Computed values

compound, symmetry, method, result
tetragonal Ga7La2Zn, P-4m2, DFT-r2SCAN, average QTAIM atomic volume of La 23.3 Å^3; average QTAIM atomic volume of Zn 17.5 Å^3; average QTAIM atomic volume of Ga 19.6 Å^3
monoclinic Mn10N8Zn, C2/m, DFT-r2SCAN, average QTAIM atomic volume of Zn 10.9 Å^3; average QTAIM atomic volume of Mn 10.0 Å^3; average QTAIM atomic volume of N 10.6 Å^3
orthorhombic Au2InLa6, Immm, DFT-r2SCAN, average QTAIM atomic volume of La 30.8 Å^3; average QTAIM atomic volume of Au 33.3 Å^3; average QTAIM atomic volume of In 44.6 Å^3
trigonal ordered PbI1.75Br0.25, P3m1, r²SCAN+rVV10, average QTAIM atomic volume of Pb 26.6 Å^3; average QTAIM atomic volume of I 49.5 Å^3; average QTAIM atomic volume of Br 39.9 Å^3
Ba6Sb2I3Br, C2/m, r²SCAN+rVV10, average QTAIM atomic volume of Ba 31.5 Å^3; average QTAIM atomic volume of Sb 57.8 Å^3; average QTAIM atomic volume of I 53.8 Å^3; average QTAIM atomic volume of Br 42.0 Å^3
monoclinic La3Ni2Sn4, C2/m, DFT-r2SCAN, average QTAIM atomic volume of La 24.2 Å^3; average QTAIM atomic volume of Ni 16.8 Å^3; average QTAIM atomic volume of Sn 30.5 Å^3
monoclinic Ag2ScZn2, Cm, DFT-r2SCAN, average QTAIM atomic volume of Sc 11.5 Å^3; average QTAIM atomic volume of Ag 20.0 Å^3; average QTAIM atomic volume of Zn 15.9 Å^3
rhombohedral O12PoSc6, R-3, DFT-r2SCAN, average QTAIM atomic volume of Sc 8.5 Å^3; average QTAIM atomic volume of Po 11.5 Å^3; average QTAIM atomic volume of O 13.3 Å^3
alluaudite-type AgH2Ni3O12P3, -, r²SCAN+U, average QTAIM atomic volume of Ag 17.2 Å^3; average QTAIM atomic volume of Ni 9.0 Å^3; average QTAIM atomic volume of H 1.2 Å^3; average QTAIM atomic volume of P 2.8 Å^3; average QTAIM atomic volume of O 13.0 Å^3
monoclinic K3Na2O6Re, C2/m, DFT-r2SCAN, average QTAIM atomic volume of K 17.8 Å^3; average QTAIM atomic volume of Na 8.3 Å^3; average QTAIM atomic volume of Re 8.8 Å^3; average QTAIM atomic volume of O 15.4 Å^3
orthorhombic CdCeCsS3, Cmcm, r²SCAN+rVV10, average QTAIM atomic volume of Cs 38.2 Å^3; average QTAIM atomic volume of Ce 20.3 Å^3; average QTAIM atomic volume of Cd 19.1 Å^3; average QTAIM atomic volume of S 34.0 Å^3
tetragonal AlCuMg30O32, P4/mmm, DFT-r2SCAN, average QTAIM atomic volume of Cu 10.5 Å^3; average QTAIM atomic volume of Mg 4.5 Å^3; average QTAIM atomic volume of Al 3.3 Å^3; average QTAIM atomic volume of O 14.0 Å^3
Ca4GaAl, F-43m, DFT-r2SCAN, average QTAIM atomic volume of Ca 19.8 Å^3; average QTAIM atomic volume of Ga 54.3 Å^3; average QTAIM atomic volume of Al 44.9 Å^3
trigonal In9Zr2, P-3m1, DFT-r2SCAN, average QTAIM atomic volume of Zr 17.7 Å^3; average QTAIM atomic volume of In 25.5 Å^3
ZrFe4Pt, F-43m, DFT-r2SCAN, average QTAIM atomic volume of Zr 12.9 Å^3; average QTAIM atomic volume of Fe 12.2 Å^3; average QTAIM atomic volume of Pt 21.0 Å^3
monoclinic FeMoPt4, C2/m, DFT-r2SCAN, average QTAIM atomic volume of Mo 12.6 Å^3; average QTAIM atomic volume of Fe 9.9 Å^3; average QTAIM atomic volume of Pt 16.6 Å^3
U4As3N4, Amm2, DFT-r2SCAN, average QTAIM atomic volume of U 17.8 Å^3; average QTAIM atomic volume of As 24.4 Å^3; average QTAIM atomic volume of N 12.0 Å^3
cubic B12BaMg, Fm-3m, DFT-r2SCAN, average QTAIM atomic volume of Ba 21.1 Å^3; average QTAIM atomic volume of Mg 7.3 Å^3; average QTAIM atomic volume of B 9.9 Å^3
RbK2MnCl6, P21/c, r²SCAN+U+rVV10, average QTAIM atomic volume of Rb 27.8 Å^3; average QTAIM atomic volume of K 21.4 Å^3; average QTAIM atomic volume of Mn 9.6 Å^3; average QTAIM atomic volume of Cl 33.6 Å^3
BaAu2InGe, P4/nmm, DFT-r2SCAN, average QTAIM atomic volume of Ba 25.9 Å^3; average QTAIM atomic volume of Au 26.7 Å^3; average QTAIM atomic volume of In 22.7 Å^3; average QTAIM atomic volume of Ge 19.4 Å^3
rhombohedral AlCuP2S6, R3, r²SCAN+rVV10, average QTAIM atomic volume of Cu 14.9 Å^3; average QTAIM atomic volume of Al 5.1 Å^3; average QTAIM atomic volume of P 11.3 Å^3; average QTAIM atomic volume of S 25.9 Å^3
tetragonal La2ScSn, P4/mmm, DFT-r2SCAN, average QTAIM atomic volume of La 28.3 Å^3; average QTAIM atomic volume of Sc 18.7 Å^3; average QTAIM atomic volume of Sn 41.5 Å^3
Sr2Ca2Au, C2/m, DFT-r2SCAN, average QTAIM atomic volume of Sr 33.4 Å^3; average QTAIM atomic volume of Ca 41.6 Å^3; average QTAIM atomic volume of Au 56.6 Å^3
tetragonal As2BaNb2, I4/mmm, DFT-r2SCAN, average QTAIM atomic volume of Ba 26.4 Å^3; average QTAIM atomic volume of Nb 17.7 Å^3; average QTAIM atomic volume of As 28.2 Å^3
monoclinic Cs2Co(SO4)2·6H2O, P2_1/c, r²SCAN+U, average QTAIM atomic volume of Cs 36.3 Å^3; average QTAIM atomic volume of Co 9.5 Å^3; average QTAIM atomic volume of H 1.7 Å^3; average QTAIM atomic volume of S 3.6 Å^3; average QTAIM atomic volume of O 17.7 Å^3
orthorhombic FOV, Pnma, r²SCAN+U, average QTAIM atomic volume of V 8.1 Å^3; average QTAIM atomic volume of O 10.6 Å^3; average QTAIM atomic volume of F 11.0 Å^3
cubic NiTiZn2, F-43m, DFT-r2SCAN, average QTAIM atomic volume of Ti 10.2 Å^3; average QTAIM atomic volume of Ni 15.2 Å^3; average QTAIM atomic volume of Zn 13.6 Å^3
monoclinic CoC4O4·4H2O, C2/c, r²SCAN+U+rVV10, average QTAIM atomic volume of Co 9.2 Å^3; average QTAIM atomic volume of H 1.9 Å^3; average QTAIM atomic volume of C 7.2 Å^3; average QTAIM atomic volume of O 16.6 Å^3
tetragonal AuIn2Ti3, P4/mmm, DFT-r2SCAN, average QTAIM atomic volume of Ti 12.8 Å^3; average QTAIM atomic volume of Au 23.4 Å^3; average QTAIM atomic volume of In 24.7 Å^3
monoclinic Mg2O6VW, P2_1/c, r²SCAN+U, average QTAIM atomic volume of Mg 5.0 Å^3; average QTAIM atomic volume of V 7.9 Å^3; average QTAIM atomic volume of W 9.5 Å^3; average QTAIM atomic volume of O 12.5 Å^3
tetragonal CrIrO4, I4_1md, r²SCAN+U, average QTAIM atomic volume of Cr 7.3 Å^3; average QTAIM atomic volume of Ir 11.4 Å^3; average QTAIM atomic volume of O 10.6 Å^3
orthorhombic Ca2In3, Fdd2, DFT-r2SCAN, average QTAIM atomic volume of Ca 16.2 Å^3; average QTAIM atomic volume of In 36.4 Å^3